* 3C-SiC:VV⁰ (back atom: Sn) at ε = (−0.2, −0.2, −0.2)%: PBE spin-spin tensor axial zero-field splitting (ZFS) constant D 1513 MHz
* NV⁻ in diamond at (−0.5, −0.5, −0.5)% strain: VASP (PBE) axial zero-field splitting (ZFS) constant D 3041 MHz, zero-field splitting parameter E 0.496 MHz, Fermi contact hyperfine coupling a of ¹³C at C1 98.3 MHz, ¹³C dipolar hyperfine coupling b at C1 26.6 MHz
* negatively charged NV center in cubic SiC with a back tin atom: VASP (PBE) axial zero-field splitting (ZFS) constant D 1524 MHz, zero-field splitting parameter E 43.5 MHz